Calculated properties

Task: estimate the ωB97X-D3(BJ) result for the gas-phase abstraction Cu(P(CH3)3)(acac) + O → Cu(CH3C(O)CHC(CH2)O)(P(CH3)3) + OH (acac: acetylacetonate).
Answer: reacting C-H bond length in reactant 1 1.10 angstrom, MBO of the reacting C–H bond in reactant 1 0.96, atomic charge of Cu in the first reactant from Hirshfeld population analysis 0.29 e and net atomic charge on the first reactant's reaction-site C from Hirshfeld population analysis -0.12 e

Q: What does ωB97X-D3(BJ) give for the transition state of the gas-phase abstraction Co(acac)2 + NH2 → Co(CH3C(O)CHC(CH2)O)(acac) + NH3 (quintet path; acac: acetylacetonate)?
A: The C-H distance (breaking bond) is 1.29 angstrom, the Mayer bond order of the breaking C–H bond is 0.59, the length of the forming N–H bond is 1.31 angstrom and the Mayer's bond order for the nascent nitrogen-hydrogen bond is 0.48.

Task: estimate the ωB97X-D3(BJ) result for O + Zn(C2H5)2 → OH + Zn(CH3CH)(C2H5) (abstraction, gas phase).
Answer: reacting C-H bond length in reactant 1 1.11 angstrom, MBO of the reacting C–H bond in reactant 1 0.94, atomic charge of Zn in the first reactant from Hirshfeld population analysis 0.48 e and net atomic charge on the first reactant's reaction-site C from Hirshfeld population analysis -0.26 e

Task: estimate the ωB97X-D3(BJ) result for Cl + Ga(C2H5)3 → HCl + Ga(C2H4)(C2H5)2 (abstraction, gas phase).
Answer: reacting C-H bond length in reactant 1 1.10 angstrom, MBO of the reacting C–H bond in reactant 1 0.97, atomic charge of Ga in the first reactant from Hirshfeld population analysis 0.50 e and net atomic charge on the first reactant's reaction-site C from Hirshfeld population analysis -0.13 e

Task: estimate the ωB97X-D3(BJ) result for the gas-phase abstraction Rh(EtCp)(CO)2 + F → Rh(cyclo[C(CHCH3)CHCHCHCH])(CO)2 + HF.
Answer: reacting C-H bond length in reactant 1 1.10 angstrom, MBO of the reacting C–H bond in reactant 1 0.94, atomic charge of Rh in the first reactant from Hirshfeld population analysis 0.21 e and net atomic charge on the first reactant's reaction-site C from Hirshfeld population analysis -0.07 e

Q: What does ωB97X-D3(BJ) give for the transition state of the gas-phase abstraction Si(CH3)3(N(CH3)2) + NH2 → Si(CH3)3(N(CH2)(CH3)) + NH3 (doublet path)?
A: The C-H distance (breaking bond) is 1.23 angstrom, the Mayer bond order of the breaking C–H bond is 0.69, the length of the forming N–H bond is 1.45 angstrom and the Mayer's bond order for the nascent nitrogen-hydrogen bond is 0.36.

Task: estimate the ωB97X-D3(BJ) result for the Sn(CH2)(CH3)3 + CH4 abstraction channel of the gas-phase Sn(CH3)4 + CH3 reaction.
Answer: reacting C-H bond length in reactant 1 1.10 angstrom, MBO of the reacting C–H bond in reactant 1 0.95, atomic charge of Sn in the first reactant from Hirshfeld population analysis 0.52 e and net atomic charge on the first reactant's reaction-site C from Hirshfeld population analysis -0.26 e

Task: estimate the ωB97X-D3(BJ) result for the transition state of the gas-phase abstraction Ti(N(CH3)2)2Cl2 + NH2 → Ti(CH3NCH2)(N(CH3)2)Cl2 + NH3 (doublet path).
Answer: C-H distance (breaking bond) 1.23 angstrom, Mayer bond order of the breaking C–H bond 0.67, length of the forming N–H bond 1.43 angstrom and Mayer's bond order for the nascent nitrogen-hydrogen bond 0.33

Q: What does ωB97X-D3(BJ) give for the reactant complex of the gas-phase abstraction Rh(MeCp)(chd) + NH2 → Rh(cyclo[C(CH2)CHCHCHCH])(chd) + NH3 (doublet; chd: 1,3-cyclohexadiene)?
A: The interatomic distance R(C-H) for the bond cleaved during the reaction is 1.10 angstrom, the Mayer bond order (MBO) of the C–H bond cleaved during the reaction is 0.96, the N-H bond distance (bond that forms during the reaction) is 6.30 angstrom and the Mayer bond order (MBO) of the N–H bond created during the reaction is 0.00.

Task: estimate the ωB97X-D3(BJ) result for the reactant complex of the gas-phase abstraction Cu(iPr-amd) + O → Cu(CH3CH(CH3)NC(CH2)NCH(CH3)CH3) + OH (triplet; iPr-amd: N,N'-diisopropylacetamidinate).
Answer: interatomic distance R(C-H) for the bond cleaved during the reaction 1.10 angstrom, Mayer bond order (MBO) of the C–H bond cleaved during the reaction 0.94, O-H bond distance (bond that forms during the reaction) 6.02 angstrom and Mayer bond order (MBO) of the O–H bond created during the reaction 0.00

Q: What does ωB97X-D3(BJ) give for the gas-phase abstraction Pt(MeCp)(CH3)3 + Br → Pt(cyclo[C(CH2)CHCHCHCH])(CH3)3 + HBr?
A: The reacting C-H bond length in reactant 1 is 1.10 angstrom, the MBO of the reacting C–H bond in reactant 1 is 0.95, the atomic charge of Pt in the first reactant from Hirshfeld population analysis is 0.49 e and the net atomic charge on the first reactant's reaction-site C from Hirshfeld population analysis is -0.11 e.

Task: estimate the ωB97X-D3(BJ) result for the transition state of the gas-phase abstraction Cu(dmap)2 + CH3 → Cu(CH3N(CH3)CH2C(CH3)O)(dmap) + CH4 (singlet path; dmap: 1-dimethylamino-2-propoxide) (remark: spin-contaminated).
Answer: C-H distance (breaking bond) 1.24 angstrom, Mayer bond order of the breaking C–H bond 0.60, length of the forming C–H bond 1.54 angstrom and Mayer's bond order for the nascent carbon-hydrogen bond 0.41